the study of doping limits (r2SCAN+rVV10, against HSE06's band edges) gives MgGe3Se6 (R3) an EF − EV at the p-type doping limit of 0.65 eV and an upper limit of the Fermi level under n-type doping, measured down from the CBM of -0.47 eV.
DFT (r2SCAN) predicts that a γ''-NbNi3(111) slab (I4/mmm) (without spin polarization) has a γ_surf of 2.67 J m⁻².
r2SCAN+rVV10 predicts that PrC12Br2 (Imma) has a G-modulus of 62 GPa and a Young's modulus of elasticity of 149 GPa.
optB86b-vdW gives cinnabar HgTe a D_calc of 8.78 g cm⁻³ and an energy relative to competing phases of -75 meV per atom. When HgTe (phase not stated) is measured, the density is 8.1 g/cm³ (4 K).